First-principles data

According to DFT-r2SCAN, a D019 WIr<sub>3</sub>(10-11) slab (WIr-terminated, with 2 Ir beneath) has a change in distance of the outermost W atoms from the slab midplane on relaxation of -0.23 Å and a change in distance of the outermost Ir atoms from the slab midplane on relaxation of -0.13 Å.
According to DFT-r2SCAN, a pyrite-type MnSe<sub>2</sub>(100) slab (Se-terminated, with Mn beneath) has a change in distance of the outermost Se atoms from the slab midplane on relaxation of 0.06 Å.
According to DFT-r2SCAN, a (100)-oriented surface of barium copper scandium selenide (BaCuScSe<sub>3</sub>) in Cmcm (BaCuScSe<sub>3</sub>-terminated, with BaCuScSe<sub>3</sub> beneath) has a change in distance of the outermost Sc atoms from the slab midplane on relaxation of -0.50 Å, a change in distance of the outermost Ba atoms from the slab midplane on relaxation of 0.07 Å and a change in distance of the outermost Cu atoms from the slab midplane on relaxation of -0.32 Å.
At the DFT-r2SCAN level, a (100)-oriented surface of Ti<sub>2</sub>VIr intermetallic in Ama2 (terminated by half a layer of Ti, with TiVIr beneath) shows a change in distance of the outermost Ti atoms from the slab midplane on relaxation of 0.03 Å.
According to DFT-r2SCAN, a (001)-oriented surface of dysprosium cobalt germanide (Dy<sub>2</sub>CoGe<sub>2</sub>) in C2/m (Dy-terminated, with Ge beneath) has a change in distance of the outermost Dy atoms from the slab midplane on relaxation of -0.02 Å.
According to DFT-r2SCAN, a (100)-oriented surface of lanthanum copper molybdenum oxide (La<sub>4</sub>Cu<sub>3</sub>MoO<sub>12</sub>) in P2<sub>1</sub>/m (O-terminated, with Cu, MoO<sub>4</sub> and 2 O beneath) has a change in distance of the outermost O atoms from the slab midplane on relaxation of 0.01 Å.
At the DFT-r2SCAN level, a (10-11)-oriented surface of molybdenum nitride (MoN) in P6<sub>3</sub>/mmc (terminated by half a layer of Mo, with Mo and N beneath) shows a change in distance of the outermost Mo atoms from the slab midplane on relaxation of -0.15 Å.
According to DFT-r2SCAN, a (121)-oriented surface of Co<sub>4</sub>Pt intermetallic in I4/m (Co<sub>4</sub>Pt-terminated, with Co<sub>4</sub>Pt beneath) has a change in distance of the outermost Co atoms from the slab midplane on relaxation of -0.09 Å and a change in distance of the outermost Pt atoms from the slab midplane on relaxation of 0.06 Å.
According to r²SCAN+U, a (10-1)-oriented surface of barium manganese oxide (Ba<sub>2</sub>MnO<sub>3</sub>) in C2/c (BaMn-terminated, with BaO<sub>2</sub> beneath) has a change in distance of the outermost Ba atoms from the slab midplane on relaxation of -0.29 Å and a change in distance of the outermost Mn atoms from the slab midplane on relaxation of -0.23 Å.
According to DFT-r2SCAN, the Co<sub>2</sub>NdB<sub>2</sub>(001) surface in I4/mmm, #139 (terminated by half a plane of Nd, with B beneath) has a change in distance of the outermost Nd atoms from the slab midplane on relaxation of -0.32 Å.
At the DFT-r2SCAN level, a (001)-oriented surface of niobium palladium phosphide (Nb<sub>5</sub>Pd<sub>4</sub>P<sub>4</sub>) in I4/m (Nb<sub>5</sub>Pd<sub>4</sub>P<sub>4</sub>-terminated, with Nb<sub>5</sub>Pd<sub>4</sub>P<sub>4</sub> beneath) shows a change in distance of the outermost Nb atoms from the slab midplane on relaxation of -0.24 Å, a change in distance of the outermost Pd atoms from the slab midplane on relaxation of 0.03 Å and a change in distance of the outermost P atoms from the slab midplane on relaxation of 0.09 Å.
According to DFT-r2SCAN, the (0001) surface of BaCu2SnS4 in P3121 (ending in half a plane of Ba over S) has a change in distance of the outermost Ba atoms from the slab midplane on relaxation of -0.36 Å.